Computed values

- V2Co3Rh3 (space group Pmmm): r²SCAN elastic constant (C44) 185 GPa, elastic constant (C55) 160 GPa, elastic constant (C66) 158 GPa
- La$_2$MoO$_5$ (space group P4/m): r2SCAN+U elastic constant (C11) 196 GPa, elastic constant (C12) 95.6 GPa, elastic constant (C13) 99.1 GPa, elastic constant (C33) 191 GPa, elastic constant (C44) 46.5 GPa, elastic constant (C66) 63.9 GPa
- CrPSe3S (space group C2/m): r2SCAN+rVV10 elastic constant (C11) 117 GPa, elastic constant (C12) 32.4 GPa, elastic constant (C13) 14.3 GPa, elastic constant (C22) 74.4 GPa, elastic constant (C23) 9.9 GPa, elastic constant (C33) 29.6 GPa
- Y$_3$CoZn (space group P-1): r²SCAN elastic constant (C44) 26.0 GPa, elastic constant (C55) 11.5 GPa, elastic constant (C66) 25.8 GPa, elastic constant (C14) 2.1 GPa, elastic constant (C15) 9.1 GPa, elastic constant (C16) 9.9 GPa
- SrZn$_2$Sn$_2$ (space group C2/m): r²SCAN elastic constant (C46) -5.2 GPa
- Ti$_2$Pt$_2$GaBi (space group I-42d): r²SCAN elastic constant (C11) 194 GPa, elastic constant (C12) 115 GPa, elastic constant (C13) 111 GPa, elastic constant (C33) 192 GPa, elastic constant (C44) 63.0 GPa, elastic constant (C66) 62.4 GPa
- SrRu$_2$GeN (space group Cmcm): r²SCAN elastic constant (C44) 58.9 GPa, elastic constant (C55) 80.5 GPa, elastic constant (C66) 70.3 GPa
- AlVTe2O8 (space group P21/c): r2SCAN+rVV10 elastic constant (C44) 46.4 GPa, elastic constant (C55) 49.6 GPa, elastic constant (C66) 43.3 GPa, elastic constant (C15) -11.6 GPa, elastic constant (C25) -9.1 GPa, elastic constant (C35) -32.2 GPa
- Ca$_4$(CN$_2$)N$_2$ (space group Pnma): r²SCAN elastic constant (C44) 26.1 GPa, elastic constant (C55) 35.8 GPa, elastic constant (C66) 23.9 GPa
- BaCo$_4$B$_4$ (space group P4$_2$/n): r²SCAN elastic constant (C16) 21.3 GPa
- ordered AgAlTe$_{0.5}$S$_{1.5}$ (space group C2): r²SCAN elastic constant (C11) 82.2 GPa, elastic constant (C12) 49.3 GPa, elastic constant (C13) 45.7 GPa, elastic constant (C22) 75.1 GPa, elastic constant (C23) 51.3 GPa, elastic constant (C33) 90.6 GPa
- Y$_2$CoNi (space group P2$_1$/m): r²SCAN elastic constant (C44) 35.2 GPa, elastic constant (C55) 28.6 GPa, elastic constant (C66) 27.3 GPa, elastic constant (C15) -13.1 GPa, elastic constant (C25) 0.2 GPa, elastic constant (C35) 8.9 GPa
- ordered K$_{1.5}$Na$_{0.5}$MoO$_4$ (space group C2/c): r²SCAN elastic constant (C11) 45.7 GPa, elastic constant (C12) 25.8 GPa, elastic constant (C13) 9.4 GPa, elastic constant (C22) 57.9 GPa, elastic constant (C23) 16.3 GPa, elastic constant (C33) 80.2 GPa
- La$_4$AlSn$_3$ (space group Pmm2): r²SCAN elastic constant (C11) 99.4 GPa, elastic constant (C12) 47.0 GPa, elastic constant (C13) 24.5 GPa, elastic constant (C22) 85.1 GPa, elastic constant (C23) 36.3 GPa, elastic constant (C33) 114 GPa
- Sr$_2$LaMn$_3$O$_9$ (space group C2/c): r2SCAN+U elastic constant (C44) 71.8 GPa, elastic constant (C55) 109 GPa, elastic constant (C66) 93.0 GPa, elastic constant (C15) -5.3 GPa, elastic constant (C25) -2.2 GPa, elastic constant (C35) -1.7 GPa
- K$_2$Ce$_2$NpS$_6$ (space group C2/m): r2SCAN+rVV10 elastic constant (C46) 5.6 GPa